Simulation summary

orthorhombic W3Zn2CdGe6 [Fmmm, no. 69]; r2SCAN+SOC (remark: doubtful: it includes the strain energy of another functional's geometry); heat of formation: 0.6 eV/atom
orthorhombic BaAu2Si [Pmmn, no. 59]; SevenNet-l3i5 (machine-learned potential); heat of formation: -0.5 eV/atom
W2Si3C5 [R3m]; rev-vdW-DF2 (remark: doubtful: it includes the strain energy of another functional's geometry); heat of formation: 0.1 eV/atom
chalcopyrite lithium indium selenide; LDA; heat of formation: -0.8 eV/atom
orthorhombic lanthanum indate; LDA (remark: doubtful: it includes the strain energy of another functional's geometry); heat of formation: -2.8 eV/atom
hexagonal YZn3N3 [P6_3/mmc, no. 194]; SevenNet-0 (machine-learned potential); heat of formation: -0.5 eV/atom
TaAsO [P21/c]; HSE06; heat of formation: -1.3 eV/atom
monoclinic PdSnS3 [C2/m, no. 12]; LDA (remark: doubtful: it includes the strain energy of another functional's geometry); heat of formation: -0.4 eV/atom
Ag9Au [P4/mmm]; r2SCAN; heat of formation: 0.0 eV/atom
monoclinic Al3N2As [Cm, no. 8]; r2SCAN; heat of formation: -0.8 eV/atom
tetragonal Ag2ScGaSe4 [I-4, no. 82]; PET-MAD-S 1.6 (machine-learned potential); heat of formation: -0.8 eV/atom
orthorhombic InGaB2P4 [Amm2, no. 38]; PET-MAD-S 1.6 (machine-learned potential); heat of formation: -0.1 eV/atom
Au2Ni4In2BC [I4/mmm]; HSE06; heat of formation: 0.1 eV/atom
cubic Cs2RbAlF6 [Fm-3m, no. 225]; r2SCAN; heat of formation: -3.4 eV/atom
cubic LiAg3 [Pm-3m, no. 221]; PET-MAD-S 1.6 (machine-learned potential); heat of formation: -0.1 eV/atom
orthorhombic Sn3SiGe4 [Amm2, no. 38]; vdW-DF-cx; heat of formation: 0.1 eV/atom
Co2NiGa [F-43m]; RPA@PBEsol (remark: doubtful: it includes the strain energy of another functional's geometry); heat of formation: -0.2 eV/atom
Ga6NP4As [R3]; MACE-MPA-0+D3(BJ) (machine-learned potential); heat of formation: -0.3 eV/atom
orthorhombic Ba4SbCl5 [Immm, no. 71]; r2SCAN; heat of formation: -2.5 eV/atom
In3N2As [P63mc]; PBEsol; heat of formation: 0.1 eV/atom
trigonal RuCuNiAl3 [P3m1, no. 156]; PBEsol; heat of formation: -0.5 eV/atom
orthorhombic V2Rh3 [Immm, no. 71]; PBEsol; heat of formation: -0.4 eV/atom
rhombohedral In5B2PSb6 [R3m, no. 160]; PBEsol; heat of formation: 0.2 eV/atom
SrCa3Te2S2 [Cmmm]; vdW-DF-cx; heat of formation: -1.9 eV/atom